First-principles data

RbBaPaSe$_{4}$ (I4mm) was studied in r²SCAN+rVV10, where its V$_{zz}$ at the Rb nucleus equals -1.31 ×10²¹ V/m², its EFG asymmetry (Rb) equals 0.00, its absolute value of eQV_zz/h at the rubidium nucleus equals 4.24 MHz, its highest zero-field quadrupole resonance frequency of the Rb nuclei equals 2.12 MHz, its V$_{zz}$ at the Ba nucleus equals -5.53 ×10²¹ V/m² and its EFG asymmetry (Ba) equals 0.00.

Within r²SCAN+rVV10 shifted to the HSE06 gap, SrIn$_{2}$Te$_{2}$Se$_{2}$ (Cccm) is found to have a long-wavelength index of refraction of 2.65, an optical dielectric constant of 7.00, an optical constant n at 589 nm of 2.95, a static electronic birefringence of 0.360, a birefringence at 589 nm of 0.513 and a direct absorption onset at α = 1 μm⁻¹ of 2.69 eV.

Cs$_{2}$GdTbTe$_{4}$ (P-3m1) was studied in r²SCAN+rVV10, where its ΔH$_{f}$ equals -1.66 eV atom⁻¹.

Within r²SCAN+U, CaLaMnRuO$_{6}$ (Pc) is found to have a per-atom electron population of the occupied La(5d) states of 1.2, an occupied La 5d band centre relative to the VBM of -4.40 eV, a per-atom electron population of the occupied La(4f) states of 0.2, an occupied La 4f band centre relative to the VBM of -3.30 eV, a per-atom electron population of the occupied Mn(3d) states of 5.1 and an occupied Mn 3d band centre relative to the VBM of -3.20 eV.

ordered Rb$_{0.5}$K$_{0.5}$FeSe$_{2}$ (C2) was studied in r²SCAN+rVV10, where its cell volume per atom equals 28.1 Å³ per atom.

Within r²SCAN, Mn2FeInC (P4/mmm) is found to have a ΔH$_{f}$ of -0.05 eV atom⁻¹.

La5BiS4 (I4/mmm) was studied in HSE, where its theoretical band gap with SOC equals 0.00 eV.

Mg$_{14}$NbBi (P-6m2) was studied in r²SCAN, where its DOS at E$_{F}$ equals 0.50 per eV per atom.

Within r²SCAN+rVV10, Hg$_{2}$PaBr$_{5}$ (I4/mmm) is found to have a DOS at E$_{F}$ of 0.62 per eV per atom.

Within r²SCAN, Zr$_{2}$TiAg (P4/mmm) is found to have a Drude plasma frequency of 3.18 eV, a √⟨v_F²⟩ of 3.11 ×10⁵ m/s, a ρλ of 17.0 ×10⁻¹⁶ Ω m², a minimum unscreened plasma frequency of 2.40 eV, a ħω_p (max) of 3.51 eV and a figure of merit ρλ along the optimal transport axis of 14.1 ×10⁻¹⁶ Ω m².

Within r²SCAN, AuGe12Si16P3 (P1) is found to have a per-atom electron population of the occupied Si(3p) states of 2.7, an occupied Si 3p band centre relative to the VBM of -4.34 eV, a per-atom electron population of the occupied P(3p) states of 3.5 and an occupied P 3p band centre relative to the VBM of -5.07 eV.

TiMn2Rh3 (P4/mmm) was studied in r²SCAN, where its titanium 3d density of states at the Fermi energy per eV per titanium atom equals 0.36, its manganese 3d density of states at the Fermi energy per eV per manganese atom equals 0.21 and its rhodium 4d density of states at the Fermi energy per eV per rhodium atom equals 0.31.